With r2SCAN meta-GGA, we obtain for Lu1 Nb1 O2 S2 (C2, #5) (remark: doubtful: the cell and its end members may not have kept one structure) an energy of mixing ΔE_mix (reference states: LuNbO4 and LuNbS4, both in space group C2/c) of 148.1 meV per atom.